{"formula": "amorphous InGaZnO4 with a surface OH density of 6.9 nm⁻²", "case": "band of the torsion of OH bonded to Ga (one mode per cell) at the reacting site before the step O-H* + AlMe3 → O-AlMe2* + CH4, 1.2 nm² cell", "xc": "r2SCAN+rVV10", "remark": "not checked against measurements; one small patch, and a learned potential made the glass", "surface-normal component of the infrared intensity per cell [km/mol]": 19}
{"formula": "α-cristobalite SiO2(101) with 4.9 single silanols per nm²", "case": "N atom (in C7H12HfNO; bonded to 2 C and Hf) of the adsorbed product of the step O-Hf(C5H5)(NMe2)2* + H2O → O-Hf(C5H5)(NMe2)(OH)* + HNMe2 (earlier: HfCp(NMe2)3 binds at O-H and loses NMe2 as HNMe2), coverage 0.61 per nm²", "xc": "HSE06 ΔSCF on r2SCAN+rVV10 geometries", "remark": "not checked against measurements; the product may have lower forms", "N 1s CLS referenced to N bonded to 2 C and Hf in free CpHf(NMe2)3, average of 3 like atoms [eV]": 0.63}
{"formula": "ZrN", "sg": "No. 225", "case": "point defect K_Zr, rich limits set by the pure elements or spontaneous vacancies, ignoring other compounds", "xc": "r2SCAN", "remark": "not checked against measurements", "K impurity formation energy in the Zr-rich limit, referenced to bulk K [eV]": 3.82, "K impurity formation energy in the N-rich limit, referenced to bulk K [eV]": 1.60}
{"formula": "Si", "sg": "Fd-3m", "case": "interstitial Cl at the Frank partial of vacancy type, Burgers vector 1/3⟨111⟩, line along ⟨110⟩, fault plane (111), core structure: 5/7 ring, with every atom fourfold, one defect per 15.4 Å of line", "xc": "r2SCAN", "remark": "this method missed its lab check", "binding energy to the dislocation (positive = attractive) at a Fermi level 0.15 eV above the VBM [eV]": 2.23, "binding energy to the dislocation (positive = attractive) at a Fermi level 0.54 eV above the VBM [eV]": 2.31}